Calculated properties

We ran DFT (PBEsol) on the (110) inverse Heusler CoGaMn2 surface (space group F-43m, cubic) (6.0 Å thick layer) (remark: doubtful) and found that its density of states within about 0.2 eV of the Fermi energy is 0.957 states/eV per atom, its electron spin polarization in an energy window around E_F is 14.60 % and its maximum local spin moment is 3.278 μB.